First-principles data

Crystal	Symmetry	System	Functional	Remark	Vacuum work function [eV]
ordered GeSe₀.₅Te₀.₅	-	substitutional Li impurity at the Ge site (LiGe) (3-fold site) in a sheet, doped with 25% lithium	BLYP	doubtful	4.53
GaCoGe (100)	P4/nmm	11.8 Å slab	r2SCAN meta-GGA	-	4.84